Cs2Cu2HfSe4 (C222, orthorhombic) was studied in r2SCAN + SOC, where its spin-splitting energy ΔE (VB) equals 33 meV, its spin splitting of the conduction band equals 0.00 meV and its coefficient α of the linear-in-k spin splitting in the conduction band equals 0.10 eV Å. Within r2SCAN + SOC, C20H24Cl4N2O4Pd (P-1, triclinic) is found to have a spin-splitting energy ΔE (VB) of 0.00 meV, a valence-band spin-splitting coefficient α of 0.00 eV Å, a spin splitting of the conduction band of 0.00 meV and a coefficient α of the linear-in-k spin splitting in the conduction band of 0.00 eV Å. Ag3PaCl8 (C222) was studied in r2SCAN + SOC, where its spin-splitting energy ΔE (VB) equals 7 meV and its spin splitting of the conduction band equals 0.00 meV. Within r2SCAN + SOC, Ti2ON2 (P1, triclinic) is found to have a spin-splitting energy ΔE (VB) of 5 meV and a spin splitting of the conduction band of 0.00 meV.